Computed values

Crystal	Space group	Functional	Computed largest energy gap near the Fermi level [eV]	Computed electronic gap between occupied and empty levels [eV]
WMoTeSe<sub>3</sub>	P1, no. 1	SCAN	0.988	0.988